Computed values

tetragonal ScSbTe (space group P4/nmm); PBEsol; cell volume per atom 24.5 Å^3/atom
RuPd3Ir2Si3 (space group Amm2), on the lattice of RuPd3Ni2Si3; rVV10; electronic DOS in a window of about ±0.2 eV centered on the Fermi energy 0.525 states/eV per atom
monoclinic RbAg2AuSe2 (space group C2/m); HISS+SOC; average electron effective mass 0.43 mₑ
monoclinic Ti3Ta2N4 (space group C2/m), P = 4 GPa; PBEsol; Debye characteristic temperature from elastic data 590.1 K
TlAu2PO4 (space group I-42m); HSE06 (remark: doubtful: it includes the strain energy of another functional's geometry); formation energy per atom -0.98 eV/atom
Ag2HfSeO6 (space group R3); HSE06; crystal density 7.162 g cm⁻³; nearest-neighbor distance averaged over all atoms 1.944 Å; length of lattice vector a 5.265 Å; unit cell dimension c 16.49 Å; average distance from the Se site to its 6 nearest neighbors 1.805 Å
Mg2HgZnS4 (space group I-42m); GLLB-SC; mh* (harmonic average over directions) 0.551 mₑ
trigonal Mo2W2S7Te (space group P3m1), uniaxial strain ∥ [11-20]: +1.6%; HSE06+D3; calculated band gap Eg 0.80 eV